DFT results

r2SCAN meta-GGA predicts that F diffusion along the Σ7 (321)[-111] symmetric tilt grain boundary in bcc W (remark: this method missed its lab check) has a F_i migration barrier, [-111] direction of 0.41 eV and a F_i migration barrier, [1-45] direction of 3.25 eV. rev-vdW-DF2//r2SCAN+rVV10 gives the etch reaction PdCl2(s) + C2H6(g) → PdCl(C2H5)(g) + HCl(g) of crystalline PdCl2 (Pnnm) (remark: only r2SCAN+rVV10 has a lab check's verdict) an energy change of the overall reaction per etched atom of 2.58 eV. r2SCAN ΔSCF on r2SCAN+rVV10 geometries gives an F atom (bonded to Al of the surface; accepting an H bond from N) of reacted WF6 (split into F5H2NW (with NH2 from the slab, on N) and F (on Al)) on AlN(10-10), with one NH2 on each top Al and one H on each top N (coverage 1.08 per nm²) (remark: its lab check passed, but had no case like this; other products may be lower) a F 1s binding energy (referenced to the vacuum level of the adsorbate-free surface, calibrated to one measured line) of 689.06 eV. harmonic transition-state theory on RPBE//rev-vdW-DF2 gives the reaction BH2OC(CH3)(CHC(CH3)(O))* → acac* + BH2* on Ru(10-11) (acac: acetylacetonate) (remark: a lower, chelated state may have been missed) a log10 of the forward rate constant in s⁻¹ at 200 °C of 3.1, a log10 of the forward rate constant in s⁻¹ at 300 °C of 4.8 and a log10 of the forward rate constant in s⁻¹ at 400 °C of 6.0. Experiment gives Co (phase not stated) a work function of 5 eV (typical literature value). LDA on rescaled PBEsol geometries predicts that a Co(20-21) slab (P63/mmc) (miscut from (10-10), no reconstruction, short first interlayer spacing on the terrace, lowest-energy step-edge termination (PBEsol), minimum coordination number 8 at Co) (remark: not checked against measurements) has a work function φ of 5.18 eV. PBEsol ΔSCF on HSE06 geometries gives a Si atom (bonded to 2 O at 1.65 to 1.66 Å and 2 Si at 2.30 to 2.32 Å; 2.5 Å from the defect's centre; 0.8 Å into the Si0.5Ge0.5 from the interface) at interstitial H (charge -1; 3.3 Å into the Si0.5Ge0.5 from the interface) in a stack of SiO2 on (001)-oriented Si0.5Ge0.5 strained to match the silicon lattice (remark: atoms' shifts narrowly missed their lab check; one small model of the interface; the alloy is an ordered stand-in; the frozen core made Si's shifts 12% too large in test molecules) a Si 2p binding energy shift with respect to the same atom without the defect of -0.59 eV, a contribution of initial-state effects to the silicon 2p XPS shift compared with the same atom without the defect of -0.57 eV and a core-hole screening contribution to the Si 2p shift with respect to the same atom in the absence of the defect of -0.02 eV. HSE06 hybrid DFT predicts that C replacing O, with added H, close to the interface of the a-SiO2/a-InGaZnO4 heterostructure, model no. 2 (in the amorphous InGaZnO4, 3.4 Å away from interface 2) (remark: one site in one model; the defect moves or rebonds away from this site; an unsure charge correction; its depth differs with its charge; the passivant doesn't stay bonded at the defect; includes a wider rearrangement of the stack; not checked against measurements) has a binding energy of H relative to a free H atom (positive if bound), charge state +5 before and after binding of 3.59 eV. r2SCAN meta-GGA predicts that an In atom (neighbours O at 2.07, 2.11, 2.14, 2.15 and 2.35 Å; nearest metal Zn at 3.04 Å; 4.22 Å from the defect) at an O vacancy holding one H (charge 0; as H on metal; the missing O was bonded to 1 In, 1 Ga and 1 Zn; nearest metals In at 2.0 Å, Zn at 2.2 Å, Ga at 2.4 Å, Zn at 3.1 Å and Zn at 3.2 Å) in amorphous multicomponent oxide with In, Ga and Zn cations in a mole ratio of 1:1:2 (remark: not checked against measurements; a learned potential made the glass; it may ionize in a larger cell; this method's Ga and In couplings were 30 to 70% too small in two measured radicals; the isotropic part lacks core polarization; this form is never the stable one in HSE06) has an isotropic part of the ¹¹⁵In hyperfine tensor of 138 MHz, a principal ¹¹⁵In hyperfine coupling constant of least magnitude of 134 MHz, an intermediate-magnitude principal value of the ¹¹⁵In hyperfine tensor of 134 MHz and a ¹¹⁵In A-tensor principal value (largest by absolute value) of 147 MHz. r2SCAN on HSE06 geometries predicts that carbon at the oxygen position paired with hafnium at the aluminum position in sapphire (Al2O3) (charge 0, spin 1/2, about C1 symmetry, nucleus: Hf with 5 O at 1.99 to 2.15 Å and 1 C at 2.05 Å, part of the defect, 2.05 Å from the atom with the most spin) (remark: the isotropic part lacks core polarization) has a Hf-177 isotropic HFCC of 213 MHz and a dipolar ¹⁷⁷Hf hyperfine coupling constant T (A∥ = a_iso + 2T) of 20.4 MHz. r2SCAN meta-GGA predicts that oxygen vacancy near the a-HfO2/a-SiO2 interface (model 2) (1.8 Å into the amorphous HfO2 from interface 1, total charge 0, reaction: among the atoms of the O vacancy + H2, a step that breaks Hf-O, Hf-O, Hf-H, Hf-H, Hf-O and Hf-O and forms Hf-H, Hf-H, Hf-O and Hf-H) (remark: one path at one site in one model; a more direct path may be much lower; only H's modes are counted, with one too many at the saddle; not checked against measurements) has a zero-point energy contribution to the forward reaction barrier for hydrogen (¹H) of -0.053 eV, a ΔZPE of the forward barrier for D of -0.037 eV, a ZPE correction to the reverse activation energy (H) of -0.023 eV, a ZPE correction to the reverse activation energy (D) of -0.016 eV, a ΔE_ZPE (reaction, H) of -0.030 eV and a ΔZPE of reaction for D of -0.021 eV. ωB97X-D3(BJ) gives the gas-phase adduct of TiF4 with CH3SH preceding protonolysis to Ti(CH3S)F3 and HF (S = 0) a d(H–F) for the bond formed by the reaction of 2.96 Å and a H-F MBO (bond formed on reaction) of 0.00. LAK on r2SCAN geometries predicts that an O atom (bonded to 1 In and 2 Ga; 2.30 Å from the defect) at interstitial H (charge -1; as a hydroxyl; nearest metals Ga at 2.5 Å, In at 2.6 Å, In at 2.6 Å, Ga at 2.6 Å and In at 3.1 Å) in amorphous multicomponent oxide with In, Ga and Zn cations in a mole ratio of 3:1:1 (remark: such values missed their lab check; a learned potential made the glass; metals trap two of the electrons, and in HSE06 such forms are almost never as stable as charge +1) has a ¹⁷O NMR quadrupolar coupling parameter C_Q of 6.32 MHz.